Compound	Symmetry	System	experiment	Method	Result
Be3CdZn3S7	R3m	-	-	PET-OMAD-S (machine-learned potential)	elastic constant C44 26.42 GPa; Poisson's ratio (Hill average) 0.310; longitudinal speed of sound in a polycrystal 5.758 km/s; transverse speed of sound in a polycrystal 3.020 km/s; elastic Debye temperature 385.7 K
SiC	I212121	-0.5% (001) biaxial strain	unstrained SiC (moissanite (hexagonal), P63mc): density 3.2 g/cm³	DFT-r2SCAN	lattice constant a 4.356 Å; lattice constant b 4.454 Å; lattice constant c 8.998 Å; density 3.051 g/cm³; mean distance to the nearest neighbour 1.797 Å; shortest distance from Si to its first shell of neighbours 1.919 Å